Simulation summary

Within r2SCAN, Ni substituting for Al at the Σ7 (321)[-111] symmetric tilt grain boundary in CsCl-type NiAl (one antisite atom per 0.92 nm²) (remark: not checked against measurements) is found to have a solute binding energy at the most stable site relative to a substitutional site in bulk NiAl, negative if bound of -0.52 eV.